Calculated properties

According to a mean-field microkinetic model on RPBE//rev-vdW-DF2 (worse than guessing on published processes), TiF4/N2H4 thermal ALD of TiN (TiF4 dosed first) on N/Ti-terminated TiN(100) (doses: 10 Pa for 2 s then 100 Pa for 10 s, with 5 s purges) (remark: this model missed its lab check; the model lacks some of a nitride's states, so a lack of growth may be false; no growth of TiN; that may be false, as this functional puts deposition too far uphill) has a net N atom uptake per ALD cycle at 100 °C of 0.00 atoms/nm², a net Ti atom uptake per ALD cycle at 100 °C of 0.00 atoms/nm², a net N atom uptake per ALD cycle at 200 °C of 0.00 atoms/nm², a net Ti atom uptake per ALD cycle at 200 °C of 0.00 atoms/nm², a net N atom uptake per ALD cycle at 300 °C of 0.00 atoms/nm² and a net Ti atom uptake per ALD cycle at 300 °C of 0.00 atoms/nm².